Calculated properties

wurtzite ZnS alloyed with Ca at 41.7% of the cation sites (0 GPa, Zn28Ca20S48 quasirandom supercell, single configuration) was studied in DFT-HSE06 (remark: not checked against measurements), where its thickness-extensional coupling factor squared, k_t² equals 22.1 %. wurtzite GaN alloyed with Be and Ge at 25% and 25% of the cation sites, respectively (0 GPa, Ga24Be12Ge12N48 quasirandom supercell, single configuration) was studied in DFT-r2SCAN (remark: not checked against measurements), where its thickness-extensional coupling factor squared, k_t² equals 0.5 %. wurtzite Zn0.67Mg0.33O with gallium substituted on 8.33% of cation sites and a compensating cation-vacancy concentration of 4.17% of cation sites (0 GPa, Zn26Mg16Ga4O48 quasirandom supercell, single configuration) was studied in DFT-PBEsol (remark: not checked against measurements), where its thickness-extensional coupling factor squared, k_t² equals 18.9 %. wurtzite ZnS alloyed with Mg at 50% of the cation sites (0 GPa, Zn24Mg24S48 quasirandom supercell, single configuration) was studied in DFT-r2SCAN (remark: not checked against measurements), where its thickness-extensional coupling factor squared, k_t² equals 2.1 %.